ordered Sn0.75Ge0.25Te0.625Se0.375 (space group Immm, orthorhombic) by SG4 (remark: doubtful: the cell and its end members may not have kept one structure) => energy of mixing ΔE_mix (reference states: Sn3GeTe4 and Sn3GeSe4, both in space group P4/mmm) 10.78 meV per atom
ordered Sn0.75Ge0.25Te0.125Se0.875 (space group I4/mmm, tetragonal) by optB88-vdW (remark: doubtful: it includes the strain energy of another functional's geometry) => energy of mixing ΔE_mix (reference states: Sn3GeTe4 and Sn3GeSe4, both in space group P4/mmm) -0.349 meV per atom
ordered Sn0.75Ge0.25Te0.375Se0.625 (space group I4/mmm, tetragonal) by r2SCAN+SOC (remark: doubtful: it includes the strain energy of another functional's geometry) => energy of mixing ΔE_mix (reference states: Sn3GeTe4 and Sn3GeSe4, both in space group P4/mmm) 13.43 meV per atom